{"compound": "tetragonal PdLi2H4", "space_group": "I4/mmm", "method": "r2SCAN shifted to the HSE06 gap", "real part of the refractive index at 589 nm with the electric field perpendicular to c": 2.19, "RI at 589 nm (along c)": 2.18}
{"compound": "orthorhombic SnHf2", "space_group": "Cmmm", "method": "DFT-r2SCAN", "ε″ (interband, 3 eV)": 14, "ε″ (interband, 5 eV)": 11}
{"compound": "Eu2Co12P7", "space_group": "P-6", "method": "DFT-r2SCAN", "Eu 5d partial density of states at the Fermi level per eV per Eu atom": 0.26, "Eu 4f partial density of states at the Fermi level per eV per Eu atom": 1.57, "Co 3d partial density of states at the Fermi level per eV per Co atom": 0.30, "P 3p partial density of states at the Fermi level per eV per P atom": 0.12}
{"compound": "Ni2PdGe4", "space_group": "R-3m", "method": "DFT-r2SCAN", "volume [Å^3/atom]": 15.2}